{"formula": "tetragonal Al4 Cu1 Pt3 Sr2", "sg": "No. 115", "xc": "r²SCAN", "L*": 86, "CIELAB a* (+ red, − green)": -1, "CIE 1976 b* coordinate": 3, "chroma C*": 4}
{"formula": "tetragonal Ir1 Ni1 Ta4", "sg": "No. 97", "xc": "r²SCAN", "optical dielectric constant (real part, 633 nm)": 1.5, "imaginary part of the dielectric function at 633 nm": 27}
{"formula": "TiRuIrGa", "sg": "F-43m", "xc": "r2SCAN + spin-orbit coupling", "spin-orbit split-off energy [eV]": 0.053, "spin splitting of the valence band [meV]": 21, "spin-splitting energy ΔE (CB) [meV]": 0.00}
{"formula": "monoclinic Br2 Ca1 I2 Na2", "sg": "No. 12", "xc": "r2SCAN+rVV10", "avg. Bader charge (Na) [e]": 0.87, "avg. Bader charge (Ca) [e]": 1.55, "avg. Bader charge (I) [e]": -0.80, "avg. Bader charge (Br) [e]": -0.84}